Calculations on the reaction Al(CH3CH(CH2)CH3)3(g) + 1/2 [Cu(iPr-amd)]2(g) → CuAl(s) + HiPr-amd(g) + 3 CH3C(CH2)CH3(g) + H2(g) (HiPr-amd: N,N'-diisopropylacetamidine, iPr-amd: N,N'-diisopropylacetamidinate) with ωB97M-V with measured sublimation enthalpies and rev-vdW-DF2's formation energy of the solid (remark: this method missed its lab check) yield a reaction enthalpy at 298 K of 1.05 eV.
Calculations on a neutral Ga atom on Si's site in (11-20)-oriented 4H-SiC with its surface capped by H atoms (calculated in a cell of 1.07 square nanometers) with r2SCAN+rVV10 (remark: charges from the smooth valence density) yield a Bader charge of the Ga atom (in the top atomic layer) of 1.18 e, a Bader charge of the Ga atom (in the second atomic layer) of 1.24 e, a Bader charge of the Ga atom (in the third atomic layer) of 1.24 e, a Bader charge of the Ga atom (in the fourth atomic layer) of 1.24 e, a Bader charge of the Ga atom (in the fifth atomic layer) of 1.24 e and a Bader charge of the Ga atom (in the top atomic layer, without that site's H) of 1.19 e.
With r2SCAN+rVV10//rev-vdW-DF2, we obtain for adsorbed Rh(CO)2 on RhAl(110) (mixed Al/Rh termination, Al precoverage 11.9 nm⁻²) (1.01 nm² of surface per periodic cell) (remark: the same calculation in rev-vdW-DF2 missed its lab check on clean surfaces) a formation energy (against Rh(s), CH4(g), H2O(g) and H2(g)) of 2.52 eV and a change in adsorption energy from the clean surface (positive if weaker) of -0.07 eV.
Calculations on a Si atom (bonded to 4 O at 1.61 to 1.64 Å; 3.5 Å from the defect's centre; 2.4 Å into the amorphous SiO2 from the interface) at interstitial H (charge +1; 2.0 Å into the amorphous SiO2 from the interface) in a stack of amorphous SiO2 capped with amorphous ZrO2 with PBEsol ΔSCF on HSE06 geometries (remark: atoms' shifts narrowly missed their lab check; one small model of the interface; the frozen core made Si's shifts 12% too large in test molecules) yield a core-level Si 2p binding-energy shift (relative to the mean line inside the amorphous SiO2 without the defect) of -0.06 eV, an initial-state part of the Si 2p shift (relative to the mean line inside the amorphous SiO2 without the defect) of 0.19 eV and a final-state (screening) part of the Si 2p shift (relative to the mean line inside the amorphous SiO2 without the defect) of -0.25 eV.
Calculations on an In atom (bonded to 5 O; 2.06 Å from the defect) at an O vacancy (charge +2; the missing O was bonded to 1 In and 2 Ga; nearest metals Ga at 1.7 Å, Ga at 1.8 Å, In at 2.1 Å, Ga at 2.9 Å and Ga at 3.2 Å) in a-InGaO (In:Ga = 1:1) with DFT-r2SCAN (remark: not checked against measurements; a learned potential made the glass; includes a lasting rearrangement of the glass; without the cell's charged background, about 0.2 eV higher per unit of positive charge; with the core hole its sign may differ) yield an initial-state In 1s binding-energy shift (relative to its element's mean in the defect-free film) of -0.01 eV and an initial-state In 1s binding-energy shift (relative to the same atom without the defect) of 0.18 eV.
Calculations on Sn-doped rutile GeO2 (P42/mnm) with 6.25% of the Ge sites substituted (2.2×10²¹ cm⁻³) (neutral dopants in a periodic supercell, undoped r2SCAN lattice parameters, without SOC) with TASK on r2SCAN geometries (remark: the same calculation in HSE06 missed its lab check) yield a calculated change in the band gap on doping (between the host-like band edges) of 0.146 eV.
With RPBE on rescaled r2SCAN geometries, we obtain for a freestanding NW (wire axis ∥ [110], D = 0.78 nm) of cubic ScAl (#221) (12 atoms per unit cell, composition Al6Sc6) (remark: this method missed its lab check on elements' work functions) a work function of 3.24 eV.
With HISS, we obtain for interstitial H near the interface of ZrO2/SiO2 on Si(001) (1.4 Å into the amorphous ZrO2 from interface 3, the second interface of SiO2 with ZrO2, bonded to 1 O at charge +1, bonded to 2 Zr at charge -1) (remark: one site in one model; not converged with the cell's size; the same calculation in HSE06 missed its lab check) a transition level above valence band of Si (+1/-1) of 0.67 eV.
Calculations on an In atom (neighbours O at 2.20, 2.20, 2.24, 2.28 and 2.37 Å; nearest metal Zn at 2.99 Å; 2.13 Å from the defect) with the most spin in its sphere at an O vacancy with one H 2.9 Å away (charge 0; as H on metal; the missing O was bonded to 3 In; the metals nearest to the vacant site are In at 2.1 Å, In at 2.5 Å, In at 2.6 Å, Ga at 2.7 Å and Ga at 3.1 Å) in amorphous 2:1:3 indium-gallium-zinc oxide with LAK on r2SCAN geometries (remark: a learned potential made the glass; the structure isn't a minimum in HSE06; it may ionize in a larger cell; this form is never the stable one in HSE06) yield a net s spin on the atom (in its PAW sphere) of 0.161 electrons, a net p spin on the atom (in its PAW sphere) of 0.074 electrons and a net d spin on the atom (in its PAW sphere) of -0.001 electrons.
With HSE06//r2SCAN+rVV10, we obtain for the reaction O(surface) + 2 HF(g) → 2 F(surface) + H2O(g) on fluorinated wurtzite-phase ZnO(10-10) in a rearranged configuration carrying F, with O atoms replaced at an areal density of 0.7 nm⁻², each by 2 F (simulation cell with a 1.34 nm² cross-section parallel to the surface) (remark: not checked against measurements) a mean reaction energy (from zero up to this coverage) of -0.66 eV.
Calculations on the band of the Si-H stretch of SiH bonded to two Ge and Si (one mode per cell) at the reacting site before the step H* + H* → H2(g) (at neighbouring atoms of two dimers in one row (Si-H and Si-H)) on otherwise clean Si0.25Ge0.75(001)-2×1 (cell covering 2.5 square nanometres) with rev-vdW-DF2 yield a mean length of the stretching bonds of 1.505 Å.
With HISS, we obtain for Bi on Si's site next to interstitial F in diamond cubic Si (Fd-3m) (net spin 0 μB at charge +2 and 1 μB at charge +1) (remark: one charge is never the lowest (negative U); the pair isn't bound at some charges) a mass-weighted displacement ΔQ between the charge states (+2/+1) of 1.85 amu^½ Å and a largest displacement of an atom between the charge states (+2/+1) of 0.22 Å.
Calculations on a Zn atom (bonded to 5 O; to 4 O without the defect; 2.44 Å from the defect) at interstitial H (charge -1; as a hydroxyl; nearest metals Zn at 2.2 Å, Zn at 2.4 Å, Zn at 2.5 Å, Zn at 2.6 Å and Zn at 2.7 Å) in a-GaZnO (Ga:Zn = 1:2) with DFT-r2SCAN (remark: such values missed their lab check; a learned potential made the glass; metals trap two of the electrons, and in HSE06 such forms are almost never as stable as charge +1; includes a lasting rearrangement of the glass) yield a quadrupole coupling C_Q of ⁶⁷Zn of 11.1 MHz and a field-gradient asymmetry η of 0.89.
With r2SCAN+rVV10 with HSE06 band edges + a hydrogenic model with r2SCAN's band mass, we obtain for a Br_{Te} center in rhombohedral Bi3SbTe6 (#166) (chemically ordered alloy, 3a site, 6 Bi neighbors, mean bond length 3.26 Å) (remark: spin-orbit coupling matters here, and is left out; this method missed its lab check) a transition level above valence band (+1/0) of 0.70 eV and a transition level below conduction band (+1/0) of 0.00 eV.
Calculations on the gas-phase reaction [Sc(OMe)3]2 → 2 Sc(OMe)3 with ωB97M-V//PBE0-D3(BJ) (remark: not checked against measurements; unsure, as CCSD(T) disagrees) yield a Gibbs energy of reaction at 700 K and 1 bar of 114 kJ/mol.
Calculations on CH2CH2I adsorbed on Ru(0001) already carrying 4.9 C2H5 adsorbates per square nanometre (1.02 nm² of surface per periodic cell) with rev-vdW-DF2 (remark: an adsorbed state may be short-lived; the layer has a lower arrangement that the search missed; the search may have missed a lower arrangement of the layer) yield a shortest bond from adsorbate C to surface Ru of 2.21 Å, a shortest bond from adsorbate H to surface Ru of 1.94 Å, a shortest bond from adsorbate I to surface Ru of 2.69 Å, a longest C-H bond length within the adsorbate of 1.15 Å, a C-C bond length within the adsorbate of 1.50 Å and a C-I bond length within the adsorbate of 2.25 Å.
Calculations on a nearest-neighbor Sc_{Hf}–H_{i} pair in ordered Hf0.5Zr0.5O2 (#7) (chemically ordered alloy, most stable configuration at every charge state) with DFT-HSE06 (remark: not checked against measurements) yield a lowest principal value of the elastic dipole (positive if it expands the crystal) (charge 0) of -0.5 eV, a middle principal value of the elastic dipole (positive if it expands the crystal) (charge 0) of 2.4 eV and a highest principal value of the elastic dipole (positive if it expands the crystal) (charge 0) of 4.8 eV.
With HSE06 on r2SCAN geometries, we obtain for an O atom (bonded to 1 In and 3 Zn; 2.42 Å from the defect) at an O vacancy (charge +2; the missing O was bonded to 1 In and 3 Zn; nearest metals Zn at 2.0 Å, Zn at 2.2 Å, Zn at 2.5 Å, In at 2.6 Å and In at 3.3 Å) in amorphous In-Zn oxide (In:Zn = 1:5) (remark: such values missed their lab check; a learned potential made the glass) a quadrupole coupling C_Q of ¹⁷O of -1.89 MHz.
Calculations on a pair made of a vanadium atom occupying a Si lattice site and H at an interstitial site in 4H-silicon carbide (#186) (Si_h site, net magnetic moment 2 μB at q = 0 and 1 μB at q = -1, not the lowest-energy form but a metastable one at q = 0) with DD-r2SCAN + one-dimensional multiphonon theory with HSE06 coupling (remark: a lower electronic state was found; one vibration describes it poorly; such values missed their lab check badly, and real capture can be far faster) yield a direct multiphonon capture cross-section at 300 K (electron capture at charge 0) of 4e-14 cm².
Calculations on a Cl atom (bonded to Zr of the surface) of reacted MoO2Cl2 (split into ClMoO2 (on O and Zr) and Cl (on Zr)) on bare monoclinic ZrO2(001) (coverage 0.93 per nm²) with HSE06 ΔSCF on r2SCAN+rVV10 geometries (remark: not checked against measurements; the surface is metastable, as it has a lower form; other products may be lower) yield a core-level Cl 2p3/2 binding-energy shift (relative to Cl bonded to Mo in gaseous MoO2Cl2) of -3.35 eV.
With DFT-r2SCAN, we obtain for an N dangling bond (backed by two Si) near the interface of Si3N4 on Si(001) (Si side of interface 1, d = 0.6 Å) (remark: one site in one model; one charge is only metastable; the same calculation in HSE06 failed its lab check) a transition level above valence band of Si (+1/0) of -0.67 eV.
Calculations on Ge_1 on clean RuAl(110) with RPBE (remark: the same calculation in r2SCAN+rVV10 missed its lab check on barriers) yield a hopping diffusion barrier in the easiest direction of 0.884 eV and a hopping diffusion barrier in the second easiest direction of 0.893 eV.
Calculations on NiCl2* → NiCl* + Cl* over Ni-terminated δ-Ni2Si(100) (axes b < a < c) in the presence of 11.5 H per nm² (1.05 nm² of surface per periodic cell) with rev-vdW-DF2 (remark: this method missed its lab check on clean surfaces' barriers) yield an activation barrier from the adsorbed reactant of 0.32 eV, an energy of the transition state relative to the gas-phase reactant of -2.32 eV and an energy of the transition state less that on the clean surface, both relative to the gas of 1.34 eV.
Calculations on the reaction H(surface) + 1/2 F2(g) → F(surface) + 1/2 H2(g) on diamond(111), with one H on each top C atom, after replacing 13.7 H per nm² by F (simulation cell with a 0.88 nm² cross-section parallel to the surface) with RPBE//r2SCAN+rVV10 (remark: r2SCAN+rVV10 missed its lab check on metals) yield a mean reaction energy (from zero up to this coverage) of -1.46 eV.
Calculations on the reaction Ti-O + NH3 → Ti-NH2 + H-O of one molecule with one Ti-O bond in vitreous TiSi2O6 (arithmetic mean across 3 typical bonds) with r2SCAN on r2SCAN+rVV10 geometries (remark: the same calculation in r2SCAN+rVV10 missed its lab check on reaction energies; a learned potential made the glass; the search is unsure in glasses with a metal; at some sites the attacked bond doesn't fully break) yield a reaction energy (from the free gas and the empty glass, negative if favourable) of 0.59 eV.
With HSE06 on r2SCAN geometries, we obtain for an In atom (bonded to 6 O; 3.39 Å from the defect) at an O vacancy with one H 3.5 Å away (charge -1; as H on metal; the missing O was bonded to 1 In and 2 Ga; the metals nearest to the vacant site are In at 1.5 Å, Ga at 1.7 Å, In at 2.6 Å, Ga at 2.9 Å and Ga at 3.2 Å) in amorphous In-Ga-Zn oxide (In:Ga:Zn = 1:2:1) (remark: such values missed their lab check, which had only other elements; a learned potential made the glass; metals trap two of the electrons, and in HSE06 such forms are almost never as stable as charge +1) a quadrupole coupling C_Q of ¹¹⁵In of 251 MHz.
With DFT-PBEsol, we obtain for CdTe (F-43m) (in tension along [211], other stresses relaxed) a true tensile stress (at 15% tensile strain) of 5.81 GPa, a true tensile stress (at 17.5% tensile strain) of 6.44 GPa, a true tensile stress (at 20% tensile strain) of 6.72 GPa, a true tensile stress (at 21.2% tensile strain) of 6.70 GPa, a true tensile stress (at 21.9% tensile strain) of 6.65 GPa and a true tensile stress (at 22.5% tensile strain) of 6.42 GPa.
Calculations on the etch step (*O)2SiF2 + F(g) → (*O)SiF3 + *O• (F• breaking the Si-O back bond, from the Si side; once the site has reacted with 1 HF) on α-cristobalite SiO2(101) with 4.9 F atoms per nm² (simulation cell with a 1.63 nm² cross-section parallel to the surface) with rev-vdW-DF2//r2SCAN+rVV10 (remark: r2SCAN+rVV10 missed its lab check on barriers; a barrierless path may exist; semilocal DFT tends to lower or remove radicals' barriers) yield an activation barrier (from the adsorbed state) of -0.01 eV, a reverse barrier of 0.45 eV and an overall barrier (largest rise from any state to a later one) of 0.00 eV.
Calculations on nitrogen interstitial in the subsurface region of TaSi2(10-12) (Si-terminated) (weakest-bound of 10 N_ads per cell (9.8 nm⁻²) taken to its lowest-energy N_sub site ≤ 2.15 Å deep, the rest remaining N_ads) with BEEF-vdW on rescaled rev-vdW-DF2 geometries (remark: the same calculation in rev-vdW-DF2 missed its lab check on pure metals; the layer reconstructs the surface, and other reconstructions may be lower; metastable, as a structure with a displaced host atom lies lower) yield an energy relative to N on the surface of 0.08 eV.
With DFT-HSE06, we obtain for Ir on Mg's site in MgAl2O4 spinel (Fd-3m) a distance from the Ir atom to its nearest neighbour, O (charge 0) of 2.06 Å, a displacement of the Ir atom from the lattice site (charge 0) of 0.00 Å, a distance from the Ir atom to its nearest neighbour, O (charge -2) of 1.91 Å, a displacement of the Ir atom from the lattice site (charge -2) of 0.81 Å, a distance from the Ir atom to its nearest neighbour, O (charge -3) of 1.97 Å and a displacement of the Ir atom from the lattice site (charge -3) of 0.83 Å.
With rev-vdW-DF2, we obtain for the surface reaction CH3CH2OH_ads → CH2CH2OH_ads + H_ads on Ir(111) with 7.8 × 10¹⁴ cm⁻² of preadsorbed CO (1.03 nm² of surface per periodic cell) (remark: this method missed its lab check on clean surfaces' barriers; the barrier may be too high, as the path starts above the reactants' lowest state; the layer rearranges into a higher form than its reference, and a lower one may exist) an energy of the transition state relative to the gas-phase reactant of 0.64 eV and an energy of the transition state less that on the clean surface, both relative to the gas of 0.80 eV.
Calculations on an N atom (in C6H17HfN3; bonded to 2 C and Hf; one of 2 alike) of reacted Hf(NMe2)4 (split into C6H17HfN3 (on N and Si), H (on N) and C2H6N (on Si)) on beta-Si3N4 (10-10) (clean surface) (adsorbed at an areal density of 0.76/nm²) with HSE06 ΔSCF on r2SCAN+rVV10 geometries (remark: its lab check passed, but had no case like this; other products may be lower) yield a core-level N 1s binding energy (from the vacuum level of the adsorbate-free surface, calibrated to one measured line) of 404.01 eV and a core-level N 1s binding-energy shift (relative to the substrate's own line) of 0.42 eV.